Task: estimate the HSE06 on r²SCAN+rVV10 geometries result for a free-standing (010) film of 6 cation layers cut from monoclinic (P21/c) Hf0.5Zr0.5O2 (Hf and Zr in alternate planes, with 2 HF taken up on each face per 27 Å² cell) (remark: this method missed its lab check; sensitive to the arrangement of H; the k-mesh can miss a band edge).
Answer: mean bulk-based ionization potential (IP) of the top and bottom surfaces 8.36 eV

Task: estimate the CCSD(T)//ωB97X-D3(BJ) result for the gas-phase dissociative electron attachment e⁻ + TiFCl2 → TiFCl + Cl⁻ (remark: not checked against measurements).
Answer: minimum energy thermochemically required for the reaction at 0 K 1.25 eV

Q: What does ωB97M-V/C-PCM//B3LYP-D4 with no outer waters and a literature proton hydration energy give for the acid dissociation [NbOCl(OH)2(H2O)2] ⇌ [NbOCl(OH)3(H2O)]⁻ + H⁺ in water (remark: the same calculation in ωB97M-V/SMD missed its lab check)?
A: The acid dissociation constant (pKa) at 25 °C is 1.7.

Q: What does r²SCAN+rVV10 + transition-state theory with a kT/h prefactor give for an S vacancy near the interface of amorphous HfO2 on monolayer MoS2 (1.5 Å into the monolayer MoS2 from interface 1, total charge +1, reaction: H in the S vacancy → the vacancy + H on a nearby anion) (remark: one path at one site in one model; the products have a lower arrangement; not checked against measurements)?
A: The log10 k$_{r}$ (s⁻¹, ZPE-corrected, T = 125 °C) is -18.8 and the log10 k$_{r}$ (s⁻¹, ZPE-corrected, T = 400 °C) is -5.6.

Q: What does DD-PBE0 give for hydrogen interstitial defect in a-In-Ga-O, In/Ga = 1/1 (independent structural model 3 with 180 atoms) (remark: a learned potential made the glass; not checked against measurements)?
A: The E$_{c}$ − E(+1/-1) between the ground-state sites of the two charge states (q = -1: hydride only) is -0.68 eV and the +1/-1 transition level depth below the conduction band edge, from the global-minimum site of each charge state is -0.32 eV.

Task: estimate the r²SCAN result for interstitial Rh in amorphous SiO$_{2}$ (q = +2, ensemble mean over amorphous models, lowest-energy site in each) (remark: a learned potential made the glass).
Answer: Bader charge of Rh 1.12 e and total magnetisation 1 Bohr magnetons

Task: estimate the harmonic transition-state theory on rev-vdW-DF2 result for the dissociation of adsorbed N$_{2}$H$_{4}$ to adsorbed NH$_{2}$NH and H on Rh(111) with 1.9 preadsorbed acetylacetonate ligands per nm² (1.57 nm² cell, acac: acetylacetonate) (remark: this method missed its lab check on clean surfaces' barriers; the barrier may be too high, as the path starts above the reactants' lowest state; any barrier to entering the layer is left out).
Answer: log10 of the reactive sticking coefficient at 300 °C, neglecting site blocking by the layer 0.0

Task: estimate the r²SCAN-D4//ωB97X-D3(BJ) result for the gas-phase dissociative ionization e⁻ + BH(NHMe)2 → BH(NHMe)⁺ + NHMe + 2 e⁻ (remark: not checked against measurements).
Answer: minimum energy thermochemically required for the reaction at 0 K 11.71 eV

Task: estimate the r²SCAN+rVV10 result for an isolated slab with 6 metal-atom layers built from bulk antipolar Pbca HfO$_{2}$ in the (100) orientation (hkl in the 10.0 × 5.2 × 5.0 Å cell setting, O → 2 Cl substitution at a coverage of 1 per 26 Å² on each surface) (remark: not checked against measurements).
Answer: mean interplanar spacing of cation planes 1 and 2 over both film surfaces, indexed from each surface inwards 2.314 Å, mean interplanar spacing of cation planes 2 and 3 over both film surfaces, indexed from each surface inwards 2.691 Å and mean interplanar spacing of cation planes 3 and 4 over both film surfaces, indexed from each surface inwards 2.303 Å

Q: What does r²SCAN give for Ge (Fd-3m) (in tension along [110], other stresses relaxed) (remark: not checked against measurements)?
A: The nominal tensile strain at the stress maximum is 25 %.

Task: estimate the r²SCAN result for the substitutional-interstitial W-N pair (W on the Al site) in Al (Fm$\bar{3}$m, no. 225) (108-site supercell, pair distance 2.08 Å, no shared host neighbors, N coordinated to 3 Al).
Answer: V$_{rel}$(pair) − ΣV_rel(isolated defects) 2.5 Å3, greatest distance moved by a host atom 0.15 Å, Bader charge on W -2.60 e, d$_{min}$(W-Al) 2.69 Å, off-centre shift of tungsten relative to its lattice site 0.16 Å and Bader charge on N -2.25 e

Task: estimate the HSE result for silicon-vacancy-assisted migration of silicon-site gallium in diamond cubic Si (Fd$\bar{3}$m, no. 227) (path: the lowest for long-range travel, charge 0).
Answer: activation energy for migration 1.53 eV

Task: estimate the r²SCAN ΔSCF on r²SCAN+rVV10 geometries result for a surface Cu atom (bonded to 9 Cu, and to Cl of the adsorbate; level with the adsorbate-free surface's top heavy atom; one of 4 alike) beside intact adsorbed MoCl5 on bare Cu(111) (coverage 1.14 per nm²) (remark: its lab check passed, but had no case like this).
Answer: Cu 2p3/2 core-level shift excluding final-state screening, relative to the same line of the substrate -0.35 eV

Q: What does harmonic transition-state theory on RPBE//rev-vdW-DF2 give for the reaction RuO4* → RuO3* + O* on Al-terminated RuAl(100) precovered with 2.8 CH3 per nm² (1.07 nm² cell) (remark: the barrier may be too high, as the path starts above the reactants' lowest state; may be too fast, as any rise to the separated fragments isn't counted)?
A: The log10 of the reactive sticking coefficient at 300 °C, neglecting site blocking by the layer is 0.0.

Q: What does r²SCAN ΔSCF on r²SCAN+rVV10 geometries give for a surface F atom (bonded to Al; level with the surface's top heavy atom; one of 6 alike) of AlN(10-10), with one F on each top Al and one H on each top N (remark: its lab check passed, but had no case like this)?
A: The F 1s binding energy (referenced to the vacuum level, calibrated to one measured line) is 691.27 eV.

Q: What does r²SCAN+rVV10 on rev-vdW-DF2 geometries give for an ordered monolayer of the thiol C12H26S (R-SH → RS* + ½ H2, R = dodecyl) on pristine (111) facet of Pt (surface density 5 molecules per nm², 1 in each cell) (remark: not checked against measurements)?
A: The energy of reaction per attached molecule starting from the unfunctionalised substrate and the gas (negative if downhill) is -2.52 eV and the work function of the unfunctionalized surface is 5.84 eV.

Q: What does RPBE//rev-vdW-DF2 give for the reaction Al(N(CH3)2)(CH3)* → Al(CH3)* + N(CH3)2* on Mo(110) (remark: this method puts whole depositions too far uphill)?
A: The ΔE of reaction with adsorbates at infinite separation is -0.22 eV.

Task: estimate the ωB97M-V/C-PCM//B3LYP-D4 result for the formation of Si(SiH$_{3}$)$_{3}$(OP(O)(OH)$_{2}$) and H$_{2}$O from H$_{3}$PO$_{4}$ and Si(OH)(SiH$_{3}$)$_{3}$ in water (non-ionized species at 1 mol·L⁻¹ in pure water, solvent not modeled explicitly) (remark: checked against only a few measurements).
Answer: Gibbs free energy of reaction at 25 °C 2.3 kJ/mol

Q: What does GGA-PBEsol give for Hf-doped wurtzite Zn$_{0.67}$Mg$_{0.33}$O with Hf on 4.17% of cation sites and charge-compensating vacancies on 4.17% of cation sites (σ = 0, single SQS configuration, Zn$_{28}$Mg$_{16}$Hf$_{2}$O$_{48}$) (remark: not checked against measurements)?
A: The thickness coupling coefficient kt² is 16.7 %.

Q: What does LC-ωPBE-D3(BJ)/SMD//B3LYP-D4 give for the aqueous cleavage of the Si-H bond of Si(BH3⁻)(SiH3)(OH)-H (a cluster model of silicon with boron) by HF (3 extra explicit H2O, [etchant] = 1 M, associative pathway) (remark: this method missed its lab check)?
A: The largest free energy barrier at 25 °C measured from the reactants or any preceding minimum is 110.9 kJ/mol and the log10 of the per-bond transition state theory rate in s⁻¹ at 25 °C in 1 M etchant is -6.6.

Task: estimate the B2GP-PLYP-D3(BJ)//ωB97X-D3(BJ) result for the gas-phase dissociative ionization e⁻ + Mo(acac)2 → Mo(acac)⁺ + acac + 2 e⁻ (acac: acetylacetonato) (remark: not checked against measurements).
Answer: minimum energy thermochemically required for the reaction at 0 K 11.00 eV

Q: What does HSE give for phosphorus at an interstitial site in wurtzite BeO (P6$_{3}$mc, no. 186) (remark: this charge state isn't settled)?
A: The minimum P–O interatomic distance in charge state +5 is 1.54 Å, the minimum P–O interatomic distance in charge state +1 is 1.66 Å, the minimum P–O interatomic distance in charge state 0 is 1.59 Å and the minimum P–O interatomic distance in charge state -1 is 1.62 Å.

Q: What does HSE06 on r²SCAN geometries give for crystalline silicon (Fd-3m) doped to 1.5×10²¹ cm⁻³ with substitutional bismuth (3.12 atomic percent) (neutral dopants in a periodic supercell, undoped r2SCAN lattice parameters, without SOC) (remark: not checked against measurements)?
A: The conduction band edge shift ΔE$_{c}$ on doping (lowest split level) is -0.211 eV, the unfolding weight of the lowest-energy CBM sublevel is 84 %, the doping-induced shift of the second-lowest level of the split conduction band edge is 0.300 eV and the CB-edge spectral weight in the 2nd-lowest split level is 12 %.

Q: What does r²SCAN-D4//ωB97X-D3(BJ) give for gaseous Al(NCO)2 (name: bis(isocyanato)aluminium) (remark: not checked against measurements)?
A: The vertical ionization potential is 8.70 eV, the adiabatic ionization potential is 7.75 eV, the electron affinity (vertical) is 1.62 eV, the adiabatic electron affinity EA_ad is 2.13 eV and the negative-ion vertical detachment energy is 2.67 eV.